Crystal & Symmetry & System & Method & Lowest thermodynamically stable charge state [e] \\
\hline
4H-silicon carbide & P6$_3$mc, #186 & Au-for-Si substitution (AuSi), substitutional site 2b, coordination number 4 with C ligands, mean bond length at the site 1.89 Å & DD-RSH-CAM & -3 \\